We ran transition-state theory on rev-vdW-DF2//r2SCAN+rVV10 on bis(ethylcyclopentadienyl)ruthenium adsorbed on a full inhibitor layer of aniline (bound by aniline + OH* → C6H6N* + H2O; 3.9 per nm²) on amorphous Ta2O5 with 4.7 OH per nm² (1.27 nm² cell) (remark: not checked against measurements; one patch of a glass that a learned potential made; the slab has a lower form; with estimated vibrations) and found that its lg(k_des/s⁻¹), molecular desorption, T = 150 °C is 11.9.

When a Ga atom (bonded to 4 O; 2.70 Å from the defect) at interstitial H (charge -1; as H on metal; nearest metals In at 1.8 Å, Ga at 2.7 Å, Ga at 2.7 Å, Zn at 2.8 Å and Zn at 2.9 Å) in amorphous 1:3:2 indium-gallium-zinc oxide is calculated with r2SCAN (remark: not checked against measurements; a learned potential made the glass; usually not the lowest form at this charge; without the cell's charged background, about 0.2 eV higher per unit of positive charge; with the core hole its sign may differ), the Ga 1s binding energy shift without final-state effects, relative to the Ga average in the defect-free film is -0.28 eV and the initial-state ΔBE(Ga 1s) vs. the same atom without the defect is -0.10 eV.

When the reaction Si2* → 2 Si* on Al/Ni-terminated NiAl(110) is calculated with rev-vdW-DF2 (remark: the saddle has no imaginary mode on a rigid slab), the r‡(Si–Si), breaking bond is 3.17 angstrom, the net QTAIM charge on the adsorbate in the transition state is -0.19 e and the ZPE difference between transition state and initial state is -0.01 eV.

When the point defect C_i in ordered Hf0.5Zr0.5O2 (space group P21, no. 4) (ordered alloy, chemical potentials referenced to the elemental phases) is calculated with HSE06 (remark: a lower state may be missing; not checked against measurements), the defect formation energy E^f for a mid-gap Fermi level is 5.12 eV, the most stable charge state with the Fermi level at midgap is 2 e, the ΔEf(q = +4) with the Fermi energy at the VBM is -6.13 eV, the ΔEf(q = +2) with the Fermi energy at the VBM is -0.63 eV, the ΔEf(q = +1) with the Fermi energy at the VBM is 2.73 eV and the ΔEf(q = 0) with the Fermi energy at the VBM is 6.16 eV.

When Ce(NO3)(H2O)8²⁺ (aq) (capped square antiprismatic, doublet, ligand bound by 1 O; ligand, in any protonation state: nitrate) is calculated with ωB97M-V/SMD//B3LYP-D4 with no outer waters, the Wiberg bond index (WBI) for Ce–O(ligand) is 0.27, the lowest Ce–O(H2O) WBI is 0.28 and the maximum Ce–OH₂ Wiberg bond index is 0.30.

When the band of the C-H stretch of CH bonded to two C and Ru (5 modes per cell) at the reacting site after the step O-H* + RuCp2 → O-Ru(C5H5)* + CpH on α-cristobalite SiO2(101) with a single-silanol density of 4.9 nm⁻² (in-plane cell area of 1.6 nm²) is calculated with PBEsol (remark: such values missed their lab check in r2SCAN+rVV10; the product may have lower forms), the intensity-weighted mean harmonic frequency is 3128 cm⁻¹.

When the symmetric (332)[1-10] tilt boundary of a β-Sn bicrystal is calculated with RPBE (remark: the same calculation in r2SCAN missed its lab check; sensitive to the k-points), the specific grain boundary energy is 0.151 J/m2.

When the reaction CH2CH* → CH2* + CH* on Si-terminated C49-TiSi2(021) (axes a < c < b) is calculated with harmonic transition-state theory on rev-vdW-DF2 (remark: this method missed its lab check on barriers; the barrier may be too low, as DFT didn't follow the whole path), the log10 of the forward rate coefficient in s⁻¹ at 200 °C is 4.4, the log10 of the forward rate coefficient in s⁻¹ at 300 °C is 5.9, the log10 of the forward rate coefficient in s⁻¹ at 400 °C is 6.9 and the log10 of the reverse rate coefficient in s⁻¹ per surface site at 300 °C, for unit coverages of the reacting species is 2.6.

We ran HSE06 on r2SCAN geometries on an O atom (bonded to 2 In and 1 Zn; 2.89 Å from the defect) at an O vacancy holding one H (charge +1; as H on metal; the missing O was bonded to 2 In and 1 Zn; nearest metals In at 2.0 Å, Zn at 2.1 Å, In at 2.2 Å, In at 3.1 Å and Zn at 3.7 Å) in indium zinc oxide (amorphous, 1 In per 1 Zn) (remark: such values missed their lab check; a learned potential made the glass) and found that its ¹⁷O quadrupolar coupling constant C_Q is 6.29 MHz.

When monoclinic (P21/c) Hf0.5Zr0.5O2 with Al on 6.25% of the cation sites, Ge on 3.12% of the cation sites and compensating vacancies on 1.56% of the O sites (stress-free, one quasi-random Zr15Hf14Al2GeO63 cell) is calculated with HSE06 on r2SCAN+rVV10 geometries (remark: not checked against measurements), the HOMO energy relative to the polar Pca2_1 phase, anion-aligned is 0.11 eV and the ΔE_CBM vs polar Pca21 phase (anion alignment) is 0.04 eV.

We ran HSE06 on r2SCAN geometries on a Ga atom (bonded to 4 O; 3.65 Å from the defect) at interstitial H (charge +1; as a hydroxyl; nearest metals In at 2.7 Å, Zn at 2.8 Å, In at 2.8 Å, In at 3.1 Å and In at 3.1 Å) in a-InGaZnO4 (cooling rate 270 K/ps) (remark: such values missed their lab check; a learned potential made the glass; includes a lasting rearrangement of the glass) and found that its ⁷¹Ga NMR quadrupolar coupling parameter C_Q is 17.8 MHz.

When cleavage along the (100) plane of Au (space group Fm-3m, no. 225) (cleaved between atomic layers spaced 2.06 Å apart) is calculated with r2SCAN, the unrelaxed E_sep (opening δ = 1.05 Å) is 1.237 J/m2, the unrelaxed E_sep (opening δ = 1.4 Å) is 1.551 J/m2, the unrelaxed E_sep (opening δ = 1.9 Å) is 1.827 J/m2, the unrelaxed E_sep (opening δ = 2.6 Å) is 2.008 J/m2, the unrelaxed E_sep (opening δ = 3.6 Å) is 2.090 J/m2 and the unrelaxed cleavage energy at full separation is 2.110 J/m2.

We ran PBEsol on Sr-doped polar orthorhombic HfO2 (Pca2₁) with Sr on 3.12% of cation sites and charge-compensating vacancies on 1.56% of O sites ((111) film, equibiaxial strain +2%, one SQS realization, cell contents Hf31SrO63) (remark: not checked against measurements) and found that its mean static dielectric constant at fixed strain is 24.9, its static dielectric constant normal to the film at fixed strain is 23.3, its ε∞ (mean) is 5.06, its clamped static relative permittivity along a (long axis) is 21.7, its strain-clamped static dielectric constant εbb is 26.9 and its static relative permittivity εr along the polar c-axis at constant strain is 26.1.

When the reaction Si2H6* → 2 SiH3* on Si-terminated tetragonal MoSi2(112) precovered with 7.3 O per nm² (in-plane cell area 1.24 nm²) is calculated with rev-vdW-DF2 (remark: the layer has a lower arrangement that the search missed; the surface itself rearranges; counts from the reactant's rearranged layer; may include a further rebuilding of the surface; DFT didn't follow the whole path), the r‡(Si–Si), breaking bond is 2.55 angstrom, the ν‡ (magnitude of the imaginary frequency, fixed slab) is 135 cm⁻¹, the net QTAIM charge on the adsorbate in the transition state is 0.14 e and the ZPE difference between transition state and initial state is 0.00 eV.

When an O atom (bonded to 4 In; 3.81 Å from the defect) at an O vacancy holding one H (charge +1; as H on metal; the missing O was bonded to 2 In and 2 Ga; nearest metals Ga at 2.1 Å, In at 2.2 Å, In at 2.2 Å, Ga at 2.4 Å and In at 3.5 Å) in amorphous 3:2:1 indium-gallium-zinc oxide is calculated with r2SCAN (remark: not checked against measurements; a learned potential made the glass; without the cell's charged background, about 0.2 eV higher per unit of positive charge; with the core hole its sign may differ), the O 1s binding energy shift without final-state effects, relative to the O average in the defect-free film is -0.39 eV and the initial-state ΔBE(O 1s) vs. the same atom without the defect is 0.06 eV.

We ran ωB97M-V//PBE0-D3(BJ) on the gas-phase reaction BiH2(iBu) → BiH3 + Me2C=CH2 (remark: not checked against measurements) and found that its reaction enthalpy change, ΔH_rxn (298 K) is 77.5 kJ/mol, its ΔG (298 K, 1 bar) is 33 kJ/mol, its ΔG (500 K, 1 bar) is 2 kJ/mol and its ΔG (700 K, 1 bar) is -28 kJ/mol.